{"compound": "hexagonal SnNi3", "measured": "formation enthalpy = -97.3 kJ/mol (298 K)", "method": "HSE06 hybrid DFT", "remark": "doubtful: it includes the strain energy of another functional's geometry", "ΔHf [eV atom⁻¹]": -0.2}
{"compound": "orthorhombic Ru2Ba2AsPF2", "space_group": "Imma, orthorhombic", "method": "r2SCAN meta-GGA", "ΔHf [eV atom⁻¹]": -2.2}
{"compound": "tetragonal In3AuZr4", "space_group": "P4/mmm, tetragonal", "method": "HSE06 hybrid DFT", "remark": "doubtful: it includes the strain energy of another functional's geometry", "ΔHf [eV atom⁻¹]": -0.4}
{"compound": "rhombohedral CuSr2Si", "space_group": "R3m, rhombohedral", "method": "HSE06 hybrid DFT", "remark": "doubtful: it includes the strain energy of another functional's geometry", "ΔHf [eV atom⁻¹]": -0.3}
{"compound": "hexagonal BiZnFr", "space_group": "P-6m2, hexagonal", "method": "optPBE-vdW", "remark": "doubtful: it includes the strain energy of another functional's geometry", "ΔHf [eV atom⁻¹]": -0.3}
{"compound": "tetragonal Ag8Sb", "space_group": "I4/mmm, tetragonal", "method": "SG4", "remark": "doubtful: it includes the strain energy of another functional's geometry", "ΔHf [eV atom⁻¹]": 0.0}
{"compound": "YRu4As2P10", "space_group": "P1", "method": "DFT (PBEsol)", "ΔHf [eV atom⁻¹]": -0.7}
{"compound": "rhombohedral RuVTe3", "space_group": "R-3, rhombohedral", "method": "AM05", "remark": "doubtful: it includes the strain energy of another functional's geometry", "ΔHf [eV atom⁻¹]": -0.2}